According to one-shot HSE06 on r2SCAN+rVV10 orbitals and geometries, a free-standing HfO2 slab (parent phase: polar orthorhombic Pca21, orientation: (101), cation layers: 3) (polar axis along c, clean surfaces, labeled by the as-cut polarization) (remark: not checked against measurements) has an energy of the crystal that it was cut from relative to the bulk monoclinic (P21/c) phase of 71.9 meV per cation. At the RPBE//rev-vdW-DF2 level, the surface reaction CH3CH(CH)CH3_ads → CH3CH(C)CH3_ads + H_ads on CoAl(110), Al/Co termination shows an activation barrier from the adsorbed reactant of 0.02 eV. According to PBE0-D3(BJ)//ωB97X-D3(BJ), the gas-phase dissociative ionization e⁻ + Et2S → CH3CH2SCH2CH2 + H⁺ + 2 e⁻ (parent molecule: diethyl sulfide) (remark: not checked against measurements) has a thermochemical threshold energy at 0 K of 17.73 eV. According to r2SCAN+rVV10, the etch step *Si + *NH2 + HCl(g) → *Si-Cl + NH3(g) (HCl turning NH2 into NH3; once the site has reacted with 2 HCl) on bare β-Si3N4(0001) (1.50 nm² cell) (remark: not checked against measurements; the surface is metastable, as it has a lower form) has an adsorption energy before reaction (negative if bound) of -0.73 eV, a reaction energy (from the separated reactants to the separated products) of -0.02 eV, a reaction energy (from the separated reactants to the adsorbed products, before desorption) of -2.22 eV and a desorption energy of the gaseous product of 2.20 eV. According to DFT (r2SCAN), interstitial H in Rh (space group Fm-3m) (remark: not checked against measurements) has a formation energy relative to that of H's most stable site of 0.00 eV. At the PBE0-D3(BJ) level, the gas-phase reaction RuCp(allyl)(CO) → RuCp(allyl) + CO (remark: this method missed its lab check) shows a bond dissociation enthalpy at 298 K of 220.7 kJ/mol and a reaction entropy at 298 K and 1 bar of 161 J/(mol K). At the hybrid DFT (HSE06) level, a Si_In-O_i pair in bixbyite In2O3 (ground-state structure at each charge state q) (remark: the supercell may bias an open shell's anisotropy; not checked against measurements) shows a transition level above the valence band top at a hydrostatic volume change of -1.5% (+2/+1) of 0.623 eV, a transition level above the valence band top at a hydrostatic volume change of +1.5% (+2/+1) of 0.667 eV, a transition level above the valence band top at -2% biaxial strain in the (001) plane in the most favourable orientation (+2/+1) of 0.571 eV, a transition level above the valence band top at +2% biaxial strain in the (001) plane in the most favourable orientation (+2/+1) of 0.670 eV, a transition level above the valence band top at -1% strain under uniaxial stress along [110] in the most favourable orientation (+2/+1) of 0.675 eV and a transition level above the valence band top at +1% strain under uniaxial stress along [110] in the most favourable orientation (+2/+1) of 0.686 eV. According to one-shot HSE06 on r2SCAN+rVV10 orbitals and geometries, a slab model of the monoclinic Hf0.5Zr0.5O2 (111) surface (P21/c, free-standing, 4 cation layers) (interleaved Hf and Zr atomic planes, adsorbate-free) (remark: not checked against measurements; the k-mesh can miss a band edge) has an electron affinity (from the bulk band edge, mean of both faces) of 2.58 eV. According to PBEsol + non-self-consistent spin-orbit coupling on rescaled r2SCAN geometries, a free-standing (001) slab, 1.77 nm thick, of As1 Nb1 (space group No. 109) (asymmetric slab of 12 atomic layers, ordered O adlayer (8.3 atoms/nm²) on the Nb-terminated top surface) has a density of states at the Fermi level (per atom of the conductor) of 0.240 states/(eV atom). According to r2SCAN+rVV10, Hf(NMe2)4 adsorbed on 4H-SiC(0001), with one H on each top Si atom (coverage 1.02 per nm², intact) has a shortest nonbonded distance from adsorbate C to surface H of 2.78 Å and a largest change in Hf-N bond length on adsorption of 0.012 Å. At the PBEsol ΔSCF on r2SCAN+rVV10 geometries level, a C atom (bonded to 3 H and Si; one of 3 alike) of intact adsorbed SiMe3Cl on bare, unpassivated amorphous InGaZnO4 (surface coverage 0.86 nm⁻²) (remark: its lab check passed, but had no case like this; one small patch, and a learned potential made the glass; at best metastable, as a reacted form is lower) shows a core-level C 1s binding energy (from the vacuum level of the adsorbate-free surface, calibrated to one measured line) of 290.16 eV. At the DFT (r2SCAN) level, GaAs (F-43m) with C on 1.56% of the As sites (3.4×10²⁰ cm⁻³) (periodic array of neutral dopants, at the undoped r2SCAN lattice, no spin-orbit coupling) (remark: the same calculation in HSE06 missed its lab check) shows a rise of the absorption edge (undoped host with as many holes in rigid bands) of 0.284 eV, an optical effective mass (undoped host with as many holes in rigid bands) of 0.396 m_e and a unscreened plasma energy (undoped host with as many holes in rigid bands) of 1.09 eV.